DFT results

HSE06 with spin-orbit coupling where it matters predicts that MgZnGeO4 [Imma] has a me* of 0.31 m0.
HSE06 with spin-orbit coupling where it matters, over all directions predicts that Si6As8Se3 [P3m1] has a me* of 0.35 m0.
HSE06 with spin-orbit coupling where it matters gives α-Zn3P2 (carriers: both) a me* of 0.23 m0.
r2SCAN, without spin-orbit coupling, over all directions gives Ta9VO25 [I-4] a me* of 2.35 m0.
r2SCAN, without spin-orbit coupling, over all directions predicts that ScSnS3 [P3112] has a me* of 0.58 m0.
r2SCAN+rVV10, without spin-orbit coupling, over all directions gives Mg2GeS4 [Fd-3m] a me* of 0.19 m0.
HSE06 with spin-orbit coupling where it matters, over all directions predicts that InSbS3 [Pnma] (carriers: electrons) has a me* of 0.57 m0.
HSE06 with spin-orbit coupling where it matters, over all directions gives CsGaS2-mC16 [C2/c] a me* of 0.45 m0.